Simulation summary

compound  symmetry  system  method  remark  result
4H-SiC  P63mc  Ti on Si's site, on the quasi-cubic site of Si, net spin 0 μB at charge 0 and 1 μB at charge -1  HSE06  -  ΔQ in the one-dimensional configuration coordinate diagram (0/-1) 0.86 amu^½ Å; largest shift in atomic position between the relaxed 0 and -1 charge states 0.09 Å
fourth intermediate in the aqueous cleavage of the Si-N bond of Si(NH2)2(OH)-NHSiH3 (a cluster model of silicon nitride) by water (helped by F⁻)  -  3 further explicit waters, etchant at 1 mol/L, associative path; at this point: adduct  ωB97M-V/SMD//B3LYP-D4  -  Wiberg bond order between the central Si and the leaving N 0.37; IAO charge on the central Si atom 1.75 e; net atomic charge of the leaving N from IAO population analysis -0.95 e
intermediate that forms as the HF2⁻ ion splits the Si–N bond of an aqueous Si(CH3)(OH)2-NHSiH3 cluster used to model SiCN  -  3 further explicit waters, etchant at 1 mol/L, associative path; at this point: adduct  B3LYP-D4/C-PCM  -  Si-N bond distance (bond to the leaving group) 2.182 Å; length of the new Si-F bond 1.702 Å; entering group–reaction centre–leaving group bond angle 175 °
bare Mo(110) versus amorphous Si3N4 with 4.3 NH2 and 4.3 NH per nm²  -  initial uptake of Mo(CO)6 after the inhibitor pyrrole (100 Pa; a full layer wherever it stays), precursor at 10 Pa  transition-state theory on rev-vdW-DF2//r2SCAN+rVV10 (no better than guessing on published processes)  this method missed its lab check on sticking probabilities; first steps on ideal surfaces, not a film's selectivity; one patch of a glass that a learned potential made; the slab has a lower form; this approach missed its lab check on selectivity; uptake on Mo(110) may be too low; uptake on Si3N4 is rough  log10 of the Mo(110)/Si3N4 uptake rate ratio at 150 °C -0.5; log10 of the Mo(110)/Si3N4 uptake rate ratio at 250 °C -1.0; log10 of the Mo(110)/Si3N4 uptake rate ratio at 350 °C -1.4
gas-phase ion-pair formation e⁻ + MoOCl(OEt) → MoCl(OEt)⁺ + O⁻ + e⁻  -  -  PBE0-D3(BJ)//ωB97X-D3(BJ)  not checked against measurements  thermodynamic threshold energy at 0 K 12.44 eV
copper  #225  cleavage along a (111) plane doped with Ru at Cu sites, 4.52 Ru atoms/nm² (1 per 4 primitive in-plane cells), charge-neutral supercell, cleavage plane between atomic layers 2.06 Å apart, Ru in the crystal prior to cleavage  r2SCAN  -  partial charge on ruthenium from Bader analysis -0.27 e; minimum Ru-Cu distance 2.527 Å; dilation normal to the plane of the sheet 0.07 Å
the reaction AlCl* + H* → Al* + HCl* on Al-terminated θ-CuAl2(001)  -  -  rev-vdW-DF2  this method puts whole depositions too far uphill  reaction energy E_rxn, non-interacting separate adsorbates 1.22 eV
amorphous indium gallium zinc oxide with an atomic ratio of In:Ga:Zn = 5:1:6  -  O atom (bonded to 3 In and 1 Zn at 1.99 to 2.28 Å), melt-quench model no. 1, without defects  r2SCAN  such values missed their lab check; a learned potential made the glass  ¹⁷O quadrupole coupling constant (C_Q) 2.54 MHz; η (EFG) 0.31